crystal  space group  system  method  surface energy [J/m^2]
Ce$_2$Pd$_9$Sb$_3$(0 0 1) surface  Cmcm  -  r²SCAN  1.18
Hf2NiAl3  R-3m  (10-14) surface, no spin  r²SCAN  2.11
Nb$_3$Mo(2 1 0) surface  P4/mmm  -  r²SCAN  2.70
Fe$_5$Co$_4$(1 0 9) surface  I4/mmm  -  r²SCAN  2.67